{"formula": "H2O on GaN(10-10) capped by one F per surface Ga and one H per surface N", "case": "molecular adsorption, coverage 1.01 nm⁻²", "xc": "r2SCAN+rVV10", "surface deformation energy [eV]": 0.07, "E_def(adsorbate) [eV]": 0.01, "ΔE_int of the deformed adsorbate and slab [eV]": -0.81, "adsorption energy contribution from nonlocal vdW correlation [eV]": -0.11, "zero-point vibrational energy difference upon adsorption [eV]": 0.07, "highest harmonic wavenumber of the adsorbate [cm⁻¹]": 3872}
{"formula": "Hf3P2 (hafnium phosphide)", "sg": "Pnma, No. 62", "case": "r²SCAN geometry, b < c < a setting", "xc": "HSE06", "areal ballistic conductance for transport normal to the (001) plane [×10¹⁵ S/m²]": 0.261, "areal ballistic conductance for transport normal to the (100) plane [×10¹⁵ S/m²]": 0.255, "areal ballistic conductance for transport normal to the (010) plane [×10¹⁵ S/m²]": 0.255, "areal ballistic conductance for transport normal to the (110) plane [×10¹⁵ S/m²]": 0.256, "areal ballistic conductance for transport normal to the (101) plane [×10¹⁵ S/m²]": 0.262, "areal ballistic conductance for transport normal to the (011) plane [×10¹⁵ S/m²]": 0.261}
{"formula": "wurtzite GaN co-doped with Mg (8.33% of cation sites) and Hf (8.33% of cation sites)", "case": "(0001) film, +2% epitaxial strain, one Ga40Mg4Hf4N48 SQS supercell", "xc": "r2SCAN+rVV10", "volume per cation [Å^3]": 24.04, "c/a ratio": 1.555, "mean dimensionless internal parameter, u": 0.3868, "mean biaxial stress (tension positive) [GPa]": 7.2}
{"formula": "Si(100)(2×1)-Br, one Br atop each dimer atom", "case": "etch step (*Si)2SiBr2 + HBr(g) → (*Si)SiBr3 + *SiH (HBr breaking the Si-Si back bond; once the site has reacted with 1 HBr), surface area of 1.18 nm² per cell", "xc": "transition-state theory on rev-vdW-DF2//r2SCAN+rVV10", "remark": "r2SCAN+rVV10 missed its lab check on barriers; a lower path may exist; includes the strain of a crowded layer", "base-10 logarithm of the forward rate per unoccupied site in s⁻¹, from the gas at 1 Torr, 25 °C": -23.9, "base-10 logarithm of the forward rate per unoccupied site in s⁻¹, from the gas at 1 Torr, 250 °C": -12.7, "base-10 logarithm of the forward rate per unoccupied site in s⁻¹, from the gas at 1 Torr, 600 °C": -6.6, "common logarithm of the elementary-step rate constant in s⁻¹ at 25 °C, referenced to the adsorbed state": -17.8, "common logarithm of the elementary-step rate constant in s⁻¹ at 250 °C, referenced to the adsorbed state": -5.4}
{"formula": "Si(nPr)(OMe)3 adsorbed on bare Cu(111)", "case": "coverage 0.67 per nm², intact", "xc": "rev-vdW-DF2", "remark": "the same calculation in r2SCAN+rVV10 missed its lab check", "adsorption energy, negative when adsorption is favourable [eV]": -0.94}
{"formula": "a-SiN:H with 20 at.% H (Si44N62H26 model)", "case": "reaction Si-H + CH3OH → Si-OCH3 + H2 of one molecule with one Si-H bond, 3-bond average, typical sites", "xc": "rev-vdW-DF2 on r2SCAN+rVV10 geometries", "remark": "barely checked against measurements; the glass is a bond-switching model; probably about 0.2 eV too low, to judge by coupled cluster on molecules", "energy of the activated complex relative to the free gas and the bare glass [eV]": 1.98, "barrier height from the molecule's lowest-energy configuration adjacent to the bond [eV]": 2.02}
{"formula": "isolated Li⁰–N⁰ atom pair", "case": "pair energy minus the sum of the isolated-atom energies, lowest state found", "xc": "scalar-relativistic ωB97M-V", "remark": "not checked against measurements", "interaction potential at an internuclear distance of 0.6 Å [eV]": 35.29, "interaction potential at an internuclear distance of 0.7 Å [eV]": 22.43, "interaction potential at an internuclear distance of 0.8 Å [eV]": 14.90, "interaction potential at an internuclear distance of 0.9 Å [eV]": 9.907, "interaction potential at an internuclear distance of 1 Å [eV]": 6.435, "interaction potential at an internuclear distance of 1.1 Å [eV]": 4.053}
{"formula": "a single W adatom on one layer of pseudomorphic Ir on Ru(0001)", "xc": "r2SCAN+rVV10", "remark": "this method missed its lab check on metal adatoms; the added element's arrangement is assumed", "E_ads (vs. isolated atom, negative = bound) [eV]": -6.559}
{"formula": "substitutional Nb on the Hf site in freestanding 1T-HfSe2 monolayer", "xc": "HSE06", "lowest-energy charge state for a mid-gap Fermi level [e]": 0.00, "highest stable charge state [e]": 1, "lowest accessible stable charge state q [e]": -1}
{"formula": "MoH2(EtCp)2 adsorbed on Mo(110)", "xc": "RPBE//rev-vdW-DF2", "remark": "the same calculation in rev-vdW-DF2 missed its lab check on binding energies", "ΔG_ads (harmonic approximation, 200 °C, 10 Pa) [eV]": -0.92, "ΔG_ads (harmonic approximation, 300 °C, 10 Pa) [eV]": -0.63, "ΔG_ads (harmonic approximation, 400 °C, 10 Pa) [eV]": -0.34}
{"formula": "w-Ga0.75Sc0.25N:Gd with Gd at 4.17% of cation sites", "case": "stress-free, Ga34Sc12Gd2N48 SQS supercell, one configuration", "xc": "r2SCAN+rVV10", "remark": "not checked against measurements", "static relative permittivity εr normal to c at constant strain": 10.72, "ε33^S (static)": 13.11}
{"formula": "HCl adsorbed on Ir(111) precovered with 6.8 Cl per nm²", "case": "1.03 nm² cell", "xc": "r2SCAN+rVV10//rev-vdW-DF2", "remark": "the same calculation in rev-vdW-DF2 missed its lab check on clean surfaces; an adsorbed state may be short-lived; it binds differently on the clean surface", "adsorption energy difference from the bare surface (positive if weaker) [eV]": 0.05}